Computed values

We ran HSE06 on r2SCAN geometries on an O atom (bonded to 3 In and 1 Zn; to 4 In without the defect; 3.08 Å from the defect) at an O vacancy (charge +2; the missing O was bonded to 2 In and 2 Zn; nearest metals Zn at 2.1 Å, In at 2.3 Å, Zn at 2.5 Å, In at 3.0 Å and In at 3.6 Å) in amorphous In-Zn mixed oxide with a molar In-to-Zn ratio of 1:1 (remark: such values missed their lab check; a learned potential made the glass; includes a lasting rearrangement of the glass) and found that its C_Q(¹⁷O) is 3.49 MHz.
When interstitially incorporated Zn in amorphous Ti47N33O20 (relaxation started from the biggest holes in the network, averaged over sites) is calculated with DFT (r2SCAN) (remark: a learned potential made the glass), the Q_B(Zn) at the TS of the lowest-E_a hop is 0.67 e, the volume assigned to zinc by Bader partitioning at the transition state of the lowest-activation-energy hop is 12.2 Å^3, the Zn magnetic moment at the saddle point of the easiest hop is 0 Bohr magnetons and the shortest interatomic distance to Zn at the saddle point of the minimum-barrier jump is 1.96 Å.
We ran ωB97M-V//ωB97X-D3(BJ) on gaseous Fe(CO)3(thf) (name: tricarbonyl(tetrahydrofuran)iron) and found that its Fe 3d component of the MO emptied upon vertical ionization is 57 %, its C 2p component of the MO emptied upon vertical ionization is 21 %, its O 2p component of the MO emptied upon vertical ionization is 17 % and its RMS radius of the orbital vacated by vertical ionization is 1.6 Å.
We ran hybrid DFT (HSE06) on Ga on Hf's site near the interface of amorphous HfO2 on amorphous InGaZnO4 (2.0 Å into the amorphous HfO2 from interface 2, at a site bonded to 6 O) (remark: one site in one model; a metastable level; involves a charge at which the stack's own anions bond to each other; not converged with the cell's size; this method missed its lab check) and found that its (+1/0) charge transition level above the a-InGaZnO4 VBM is 2.11 eV, its energy from the +1/0 transition level up to the amorphous InGaZnO4 CBM is 0.51 eV, its (+1/0) charge transition level above the a-HfO2 VBM is 1.63 eV and its energy from the +1/0 transition level up to the amorphous HfO2 CBM is 3.92 eV.
We ran r2SCAN+rVV10 on rescaled r2SCAN geometries on a boron interstitial in tantalum disilicide (space group P6222, no. 180) (most stable position, B coordination: 4 Si + 4 Ta, B precursor: B2H6, by-product: H2) (remark: not checked against measurements) and found that its E_sol (no ZPE) is 1.63 eV and its solution energy E_sol with r²SCAN ZPE is 1.30 eV.
When a hydrogen interstitial neighboring a hydrogen interstitial in cubic yttrium(III) oxide (space group Ia-3, no. 206) (C1 geometry, q = 0) is calculated with HSE06 at r2SCAN's lattice (remark: the structure may be metastable in r2SCAN), the smallest bond length r(H–O) at the defect centre is 0.978 Å, the H···O separation from the defect's H nearest O to the nearest acceptor it faces is 1.995 Å and the smallest bond length r(H–Y) at the defect centre is 2.194 Å.
We ran binary-encounter-Bethe (BEB) theory on G0W0 levels//ωB97X-D3(BJ) on gaseous Sb(OEt)3 (name: triethoxoantimony) (remark: not checked against measurements) and found that its total electron ionization cross section at 70 eV is 27.2 Å², its total electron ionization cross section at 100 eV is 26.7 Å², its total electron ionization cross section at 200 eV is 21.4 Å², its total electron ionization cross section at 500 eV is 12.7 Å² and its total electron ionization cross section at 1000 eV is 7.71 Å².
We ran PBEsol with a finer k-mesh on r2SCAN+rVV10 geometries on the short-circuited RuO2(100)/Pca2_1-Hf0.5Zr0.5O2(001)/RuO2(100) heterostructure with each electrode terminated by its O plane (8 cation planes thick, ordered alloy, rutile RuO2 strained to fit the film, abrupt single-domain model, polarization counted from cubic fluorite, with 1/2 O added for each outermost cation at its top interface, polarized away from the top interface) (remark: the same calculation in HSE06 missed its lab check; sensitive to spin; the film became distorted at an interface) and found that its electron Schottky barrier height with polarization pointing away from the interface is 3.58 eV, its n-type SBH (polarization into the interface) is 1.87 eV, its E_F − E_V at the interface that the polarisation points away from is 0.47 eV and its depth of the valence-band maximum below the electrode Fermi level (P toward the interface) is 2.18 eV.
When water-induced Si–O bond scission in aqueous Si(OSiH3)F2-OSiH3 (a molecular model of SiO2) (microsolvated by 4 additional waters, in pure water, associative channel) is calculated with PBE0-D3(BJ)/SMD//B3LYP-D4 (remark: this method missed its lab check), the reactant-complex free energy at 25 °C, referenced to the free reactants is 30.1 kJ/mol, the G_rel of the 1st TS (forming Si–O bond, 25 °C, zero at separated reactants) is 50.3 kJ/mol, the free-energy difference at 25 °C (first intermediate, an adduct, minus separated reactants) is 32.2 kJ/mol, the TS2 free energy referenced to the free reactants (H-transfer step, T = 25 °C) is 34.5 kJ/mol, the relative free energy at 25 °C of the adduct formed as the second intermediate, with the sum of the isolated reactants set to zero is 28.8 kJ/mol and the relative free energy of TS3 (2 H transfers, 25 °C, isolated reactants = 0) is 44.5 kJ/mol.
We ran r2SCAN+rVV10 on the etch step (*C)2(*CH)CH + CF3(g) → (*C)2(*CH)C• + CHF3(g) (CF3• taking H) on (2×1)-reconstructed diamond(100), dimer atoms each terminated by one H (cell area 1.01 nm²) (remark: its k-points omit Γ, so the gap may be too wide) and found that its lowest unoccupied orbital energy ε_LUMO of the slab relative to E_vac (post-step, any volatile product removed) is -1.73 eV.
When an O atom (bonded to 1 Al at 1.71 Å and 1 Hf at 1.95 Å with an angle of 152°; 3.2 Å from the defect's centre; 0.4 Å into the amorphous HfO2 from the interface) at an O vacancy with added F (charge +1; 0.1 Å into the amorphous Al2O3 from the interface) in a stack of HfO2 on Al2O3 (both amorphous) is calculated with r2SCAN ΔSCF on HSE06 geometries (remark: atoms' shifts narrowly missed their lab check; one small model of the interface; includes a wider rearrangement of the stack; atoms move off their sites), the O 1s chemical shift relative to the same atom in the absence of the defect is -0.84 eV.
We ran HSE06 at r2SCAN's lattice on a carbon atom occupying an arsenic lattice site neighboring a vacancy on the arsenic sublattice in zinc-blende gallium(III) arsenide (space group F-43m, no. 216) (charge 0, C1 symmetry, local vibrational mode: the 3rd highest of 3, mainly a stretch of Ga-C) and found that its harmonic frequency calculated in the 64-atom host supercell with one k-point is 519 cm^-1.